Calculated properties

GeSi6C [#156], +1.5% biaxial strain in the (0001) plane; r²SCAN; mean atomic volume: 18.4 Å3/atom